Computed values

Calculations on valence-band holes in trigonal Ba3CaBi2O9 (space group P-3m1, #164) with r2SCAN+SOC (remark: The undoped crystal's own electrons and holes change the coefficient by 10 μV/K or more up to 10¹⁹ per cm³ at 600 K and up to 10²⁰ at 900 K, and the second set's often at heavier doping and lower temperature too. Those values, of which some even have their sign reversed, hang on the gap, and on giving electrons and holes the same relaxation time. r2SCAN usually makes a gap too narrow. HSE06 gives these bands a gap of 1.38 eV) yield a Seebeck coefficient at 900 K (doping 1e+18 per cm³) of -221 μV/K, a Seebeck coefficient at 900 K (doping 1e+19 per cm³) of -87 μV/K, a Seebeck coefficient at 900 K (doping 1e+20 per cm³) of 411 μV/K and a Seebeck coefficient at 900 K (doping 1e+21 per cm³) of 256 μV/K.
With HSE06+SOC, we obtain for valence-band holes in tetragonal Sr4Bi2O (space group I4mm, #107) a Seebeck coefficient at 900 K (doping 1e+18 per cm³) of 529 μV/K, a Seebeck coefficient at 900 K (doping 1e+19 per cm³) of 356 μV/K, a Seebeck coefficient at 900 K (doping 1e+20 per cm³) of 176 μV/K and a Seebeck coefficient at 900 K (doping 1e+21 per cm³) of 46 μV/K.
Calculations on valence-band holes in rhombohedral BiSb3Te6 (space group R-3m, #166) with HSE06+SOC yield a Seebeck coefficient at 900 K (doping 1e+18 per cm³) of 43 μV/K, a Seebeck coefficient at 900 K (doping 1e+19 per cm³) of 84 μV/K, a Seebeck coefficient at 900 K (doping 1e+20 per cm³) of 193 μV/K and a Seebeck coefficient at 900 K (doping 1e+21 per cm³) of 73 μV/K.
With HSE06+SOC, we obtain for n-type conduction in tetragonal CaAg2O4 (space group I41/a, #88) a Seebeck coefficient at 900 K (doping 1e+18 per cm³) of -704 μV/K, a Seebeck coefficient at 900 K (doping 1e+19 per cm³) of -506 μV/K, a Seebeck coefficient at 900 K (doping 1e+20 per cm³) of -310 μV/K and a Seebeck coefficient at 900 K (doping 1e+21 per cm³) of -128 μV/K.